Computed values

| Crystal | System | Method | Nearest-neighbour Mg–Ir spacing (minimum) [Å] | Magnesium solute charge by Bader partitioning [e] | Δδ$_n$ (normal expansion, relative to clean GB) [Å] |
|---|---|---|---|---|---|
| Mg at the Σ11 (113)[1-10] symmetric tilt grain boundary in fcc Ir | substituting for Ir, 1.17 solute atoms per nm² | r2SCAN meta-GGA | 2.74 | 1.65 | 0.01 |